Within B2GP-PLYP-D3(BJ)//ωB97X-D3(BJ), the gas-phase dissociative ionization e⁻ + CH3CHF2 → CH3CHF⁺ + F + 2 e⁻ (parent molecule: 1,1-difluoroethane) (remark: this method's mean absolute error is over its lab check's limit) is found to have a reaction threshold energy from thermochemistry at 0 K of 12.94 eV.

Within DFT-r2SCAN, the Frank partial of vacancy type in ZnTe in F-43m (Burgers vector 1/3⟨111⟩, line along ⟨110⟩, fault plane (111), lowest core structure found, dipole array with cores 20 Å apart) (remark: not checked against measurements; a split core, whose energy depends on the cell) is found to have a dislocation core energy per unit length (core radius rc = b), average of the Te and Zn cores of 0.581 eV/Å and a total energy per unit length of dislocation line, E_core + Eel + ESF, Te/Zn core average of 0.721 eV/Å.

tetragonal (P42/nmc) Hf0.5Zr0.5O2 with Zn on 3.12% of the cation sites and compensating vacancies on 1.56% of the O sites (clamped to the polar phase's (111) plane at -2% biaxial strain, in its own lowest orientation, one quasi-random Zr16Hf15ZnO63 cell) was studied in DFT-r2SCAN (remark: not checked against measurements; the tetragonal cell is distorted, and is tetragonal only on average), where its shortest edge length of the pseudo-cubic unit cell equals 5.088 Å, its intermediate axis length of the pseudocubic unit cell equals 5.105 Å and its long-axis lattice parameter of the pseudocubic cell equals 5.263 Å.

Within DFT-r2SCAN, interstitial Pt in wurtzite GaN in P63mc (charge 0, atom: N with 4 Ga at 1.86 to 1.97 Å, 3.2 Å from the defect) is found to have a ground-state partial charge on nitrogen from Bader analysis of -1.58 e and a Bader charge difference Δq of N (defective minus pristine crystal) of 0.03 e.

An O atom (in C2H8AlHfO3; bonded to Al and Hf; accepting an H bond from O) of the adsorbed product of the step Hf-O-H* + AlMe3 → Hf-O-AlMe2* + CH4 (earlier: HfCl4 binds at O-H and loses Cl as HCl, then H2O replaces the grafted group's Cl with OH, releasing HCl (three times)) on α-cristobalite SiO2(101) slab with single (Q3) silanols at a coverage of 4.9 nm⁻² (surface concentration Γ = 0.61 nm⁻²) was studied in HSE06 ΔSCF on r2SCAN+rVV10 geometries (remark: its lab check passed, but had no case like this; the product may have lower forms), where its O 1s XPS peak position on a binding-energy scale zeroed at the adsorbate-free surface's vacuum level and calibrated with one measured line equals 535.99 eV and its O 1s chemical shift referenced to the substrate's own O 1s line equals -1.96 eV.

A loss peak (mostly the O-H stretch of hydrogen-bonded OH bonded to two Hf) in the infrared difference spectrum (after less before, reacting groups only, field normal to the surface, 20 cm-1 line width) of the step O-H* + SiMe3Cl → O-SiMe3* + HCl on hydroxylated monoclinic HfO2(-111), with 2.3 terminal OH and 2.3 bridging OH per nm² (1.3 nm² cell) was studied in r2SCAN+rVV10 (remark: such values missed their lab check in r2SCAN+rVV10; the product may have lower forms), where its harmonic wavenumber equals 3113 cm^-1.

Within r2SCAN-D4//ωB97X-D3(BJ), the gas-phase dissociative ionization e⁻ + Ru(EtCp)Et → Ru(EtCp)⁺ + C2H5 + 2 e⁻ (remark: not checked against measurements) is found to have a reaction threshold energy from thermochemistry at 0 K of 8.62 eV.

An O atom (neighbours Zn at 1.87 Å (which has 3 O), In at 2.15 Å (5 O), In at 2.16 Å (4 O), Zn at 2.40 Å (5 O); 3.57 Å from the defect) at an O vacancy (charge +1; the missing O was bonded to 1 In, 1 Ga and 1 Zn; nearest metals In at 2.0 Å, Zn at 2.0 Å, Ga at 2.6 Å, Ga at 3.2 Å and In at 3.8 Å) in amorphous InGaZnO4 (cooled at 3 K/ps) was studied in DFT-r2SCAN (remark: not checked against measurements; a learned potential made the glass; it may ionize in a larger cell; this form is never the stable one in HSE06), where its A_iso(¹⁷O) equals -46.3 MHz, its ¹⁷O hyperfine principal value (smallest in magnitude) equals -41.5 MHz, its intermediate-magnitude principal value of the ¹⁷O hyperfine tensor equals -41.6 MHz and its ¹⁷O hyperfine principal value (largest in magnitude) equals -56.0 MHz.

CH3C(O)CHCCH2_ad → CH3CCHCCH2_ad + O_ad on PtSi (011) (Si-terminated, axes b < a < c) was studied in harmonic transition-state theory on RPBE//rev-vdW-DF2 (remark: the surface itself rearranges), where its log₁₀(k_−1/s⁻¹), reverse step, per site with θ = 1 for each reacting adsorbate, T = 300 °C equals -2.8.

Within r2SCAN+rVV10, the band of the wag of CH2 bonded to C and N (mixed with the umbrella of CH3 bonded to C; 3 modes per cell) at the reacting site after the step Si-H* + Hf(NEtMe)4 → Si-Hf(NEtMe)3* + HNEtMe on H-passivated Si(100)-2×1 surface made up of H–Si–Si–H dimers (slab model with a cell area of 1.2 nm²) (remark: the product may have lower forms) is found to have an intensity-weighted band centre (harmonic) of 1364 cm^-1.

pseudomorphic Pd on Hf(0001) was studied in DFT-PBEsol (remark: the same calculation in r2SCAN+rVV10 missed its lab check on wetting), where its differential formation energy per atom of monolayer 1, unstrained bulk metal reference (wetting if negative) equals -1.13 eV, its ΔE per atom for adding monolayer 2 from unstrained bulk metal equals 0.73 eV, its ΔE per atom for adding monolayer 3 from unstrained bulk metal equals 0.36 eV, its Δγ = (EML/sub − E_sub − N E_bulk)/A equals -2.09 J/m2, its average energy per atom to desorb the whole first monolayer as free atoms equals 5.57 eV and its E_buried − E_overlayer per film atom, for the first monolayer under the top substrate layer equals 0.55 eV.

Within RPBE-D3(0) on r2SCAN+rVV10 geometries, an isolated N atom on a free-standing pristine graphene sheet (remark: barely checked against measurements) is found to have a binding energy Eb at the lowest-energy site (with respect to the isolated atom, positive for binding) of 0.65 eV and an energy relative to ½ N2 (at its deepest site) of 4.38 eV.

Sr-Zr co-doped wurtzite GaN with 4.17% Sr and 4.17% Zr on the cation sites (zero stress, one Ga44Sr2Zr2N48 special quasirandom structure (SQS)) was studied in r2SCAN+rVV10, where its ECN of Ga equals 4.0, its mean bond length around Ga equals 1.952 Å, its ECN of Sr equals 4.0, its mean bond length around Sr equals 2.369 Å, its ECN of Zr equals 4.0 and its mean bond length around Zr equals 2.063 Å.

Within DFT-r2SCAN, an O atom (bonded to 3 In and 1 Zn; to 4 In without the defect; 3.69 Å from the defect) at interstitial H (charge -1; as a hydroxyl; nearest metals In at 2.7 Å, In at 2.8 Å, In at 2.9 Å, Ga at 2.9 Å and Zn at 3.1 Å) in amorphous InGaZnO_x (In/Ga/Zn molar ratio 3/1/1) (remark: not checked against measurements; a learned potential made the glass; it may ionize in a larger cell; metals trap two of the electrons, and in HSE06 such forms are almost never as stable as charge +1; includes a lasting rearrangement of the glass; without the cell's charged background, about 0.2 eV higher per unit of positive charge; with the core hole its sign may differ) is found to have an O 1s binding energy shift in the initial-state approximation, relative to the O mean in the pristine film of 0.23 eV and an initial-state O 1s core-level shift (CLS) from the same atom's binding energy in the pristine structure of 0.20 eV.

Within HSE06 on r2SCAN+rVV10 geometries, a freestanding ZrO2 membrane with (111) faces and 4 cation layers, derived from the monoclinic P21/c polymorph (before adsorption) (remark: not checked against measurements) is found to have a surface energy γ (mean of both faces) of 1.25 J/m2, an energy above the bulk monoclinic (P21/c) polymorph of 480.4 meV per cation and a vacuum-level difference ΔE_vac between the two sides (absolute value) of 0.00 eV.

Within PBEsol on r2SCAN+rVV10 geometries, a short-circuited TaC(111)/GaN(0001)/TaC(111) capacitor with a wurtzite film and Ta-terminated electrodes (8 cation layers thick, rock-salt TaC strained to match the film, single domain) (remark: the same calculation in r2SCAN+rVV10 missed its lab check; an interface reacted; a band edge is near the Fermi level in r2SCAN+rVV10, so carriers may spill into the film; includes any change in the interface's bonding) is found to have a ΔΦB for electrons (P away from electrode − P toward electrode) of 0.38 eV.